Simulation summary

Y-Rh-Ga compound Y3RhGa3 (#63), (0 0 1) surface
functional: RPBE
remark: on the first side of (001), next to Ga, Rh and Y
barrier to splitting adsorbed N2 in RPBE: 0.31 eV
energy of N2's fragments side by side in RPBE: -1.35 eV

PbSb2Te4 (#166)
functional: HSE
calculated band gap: 0.6 eV

LaIr2Al9 (I41/amd), (210) surface
functional: r²SCAN
work function: 4.2 eV

CN (#166)
functional: r2SCAN+rVV10
formation energy: 0.3 eV per atom